Calculated properties

compound; symmetry; system; theory; mean outward relaxation of the nearest neighbours around the defect [Å]; greatest distance moved by any host atom [Å]
tetragonal TiTaCo6; P4/mmm, No. 123; V_Co^0 (next to 8 Co and 4 Ti), supercell size: 32 atoms; LDA; -0.015; 0.060